First-principles data

| Compound | Space group | Case | Functional | Result |
|---|---|---|---|---|
| B<sub>6</sub>N<sub>5</sub>As | Cm | - | GGA-PBEsol | aggregate shear-wave velocity V<sub>S</sub> 7.979 km s⁻¹; Debye temperature derived from elastic moduli 1363 K |
| In<sub>2</sub>ScGa<sub>2</sub>AlN<sub>6</sub> | Cm | -0.5% uniaxial strain parallel to [001] | GGA-PBEsol | reciprocal of the direction-averaged inverse hole effective mass 1.182 m_e; strain energy E<sub>s</sub> 0.193 meV per atom; uniaxial stress (tension positive) -0.905 GPa |
| sphalerite (zinc sulphide) | - | -1% biaxial strain parallel to (111) | LDA | strain energy E<sub>s</sub> 2.030 meV per atom; mean biaxial stress (tension positive) -1.764 GPa |
| WTiSeTe3 | P3m1 | at 3 GPa | rev-vdW-DF2 | relative change in volume ΔV/V<sub>0</sub> -7.049 % |